crystal & space group & system & functional & remark & result \\
\hline
trigonal AlBaO$_{4}$Rh & P3, no. 143 & - & DFT-r2SCAN & the magnetic order is undecided & magnetic moment 0.00 μ_B/atom \\
tetragonal Ag$_{3}$NbS$_{5}$Zr & P4mm, no. 99 & - & r2SCAN+rVV10 & - & largest atomic magnetic moment 0.75 μ_B; magnetic polarization J 0.00 T; absolute spin polarisation at the Fermi level 0.00 %; lowest energy among non-FM spin configurations, referenced to FM -48 meV per magnetic atom \\
rhombohedral manganese dibromide & R$\bar{3}$m, no. 166 & - & r2SCAN+U+rVV10 & - & atomic volume 26.9 Å3/atom \\
triclinic O$_{4}$Ru$_{3}$ & P$\bar{1}$, no. 2 & - & DFT-r2SCAN & - & E$_{f}$ -0.93 eV atom⁻¹ \\
orthorhombic B$_{4}$HfMn$_{2}$ & Immm, no. 71 & - & DFT-r2SCAN & - & modulus of rigidity 203 GPa; modulus of elasticity in tension 467 GPa \\
Fe3GaO6 & P3 & - & DFT-HSE06 & - & atomic volume 10.0 Å3/atom \\
monoclinic BiInO$_{4}$ & P2/c, no. 13 & - & DFT-r2SCAN & - & atomic volume 13.1 Å3/atom \\
monoclinic BaIr$_{3}$La$_{5}$ & C2/m, no. 12 & - & DFT-r2SCAN & - & magnetic moment 0.00 μ_B/atom \\
Rb2CdOF2 & Immm & (001) surface & DFT-r2SCAN & - & ionization potential 4.19 eV \\
orthorhombic MoNi$_{2}$Si$_{2}$ & Ibam, no. 72 & - & DFT-r2SCAN & - & E$_{f}$ -0.38 eV atom⁻¹ \\
orthorhombic H$_{4}$LiNa$_{2}$Rh & Cmcm, no. 63 & - & DFT-r2SCAN & - & ρ 2.76 g/cm³; E$_{hull}$ (compound itself excluded from the hull) 25 meV/atom; cohesive energy 2.68 eV atom⁻¹ \\
trigonal B$_{18}$K$_{5}$RbSi$_{6}$ & P3m1, no. 156 & - & DFT-r2SCAN & - & ρ 2.73 g/cm³; E$_{hull}$ (compound itself excluded from the hull) 32 meV/atom; cohesive energy 4.90 eV atom⁻¹ \\